First-principles data

Calculations on skutterudite cobalt triantimonide with DFT-r2SCAN yield a density of 7.59 g/cm³, an energy above competing phases of -74 meV/atom and a cohesive energy of 3.23 eV/atom. In experiments on it, the density is 7.64 g/cm³ (skutterudite, 298 K, X-ray density). Calculations on rhombohedral LiIr2Zn2 (R-3m) with r²SCAN+rVV10 yield a density of 12.77 g/cm³, an energy above competing phases of 189 meV/atom, a cohesive energy of 4.13 eV/atom and a states at Fermi level of 0.60 per eV per atom. With DFT-r2SCAN, we obtain for cubic Pd2CdIn (Fm-3m) a density of 10.65 g/cm³, a cohesive energy of 3.45 eV/atom and a states at Fermi level of 0.339 per eV per atom. Calculations on Th2RhIrSi2 (P-6m2) with DFT-r2SCAN yield a density of 10.86 g/cm³, an energy above competing phases of 37 meV/atom, a cohesive energy of 6.68 eV/atom and a states at Fermi level of 0.95 per eV per atom. With r²SCAN+rVV10, we obtain for triclinic Be(N3)Cl (P1) (no spin) a density of 1.94 g/cm³ and a cohesive energy of 4.37 eV/atom. Calculations on tetragonal RbSn2Cl5 (I4/mcm) with r²SCAN+rVV10 yield a density of 3.70 g/cm³, an energy above competing phases of -16 meV/atom and a cohesive energy of 3.32 eV/atom. Calculations on LaTcSi3 (I4mm) with DFT-r2SCAN yield a density of 5.71 g/cm³, a cohesive energy of 5.39 eV/atom and a states at Fermi level of 0.392 per eV per atom. Calculations on tetragonal LiYO2 (I41/amd) with r²SCAN+rVV10 yield a density of 4.21 g/cm³, an energy above competing phases of 34 meV/atom and a cohesive energy of 6.10 eV/atom. Measurements on LiYO2 (phase not stated) find a density of 4.12 g/cm³. With DFT-r2SCAN, we obtain for CaCu5 (P6/mmm) a density of 6.72 g/cm³, an energy above competing phases of -30 meV/atom, a cohesive energy of 3.71 eV/atom and a states at Fermi level of 0.38 per eV per atom. Calculations on monoclinic RbF2 (C2/m) with r²SCAN+rVV10 yield a density of 3.82 g/cm³, an energy above competing phases of 60 meV/atom and a cohesive energy of 2.89 eV/atom. With DFT-r2SCAN, we obtain for Sc6TlPbC2 (Fm-3m) a density of 6.23 g/cm³, an energy above competing phases of -13 meV/atom and a states at Fermi level of 0.40 per eV per atom. With DFT-r2SCAN, we obtain for orthorhombic RbBiTi2O6 (Amm2) a density of 5.90 g/cm³, an energy above competing phases of -7 meV/atom and a cohesive energy of 5.60 eV/atom.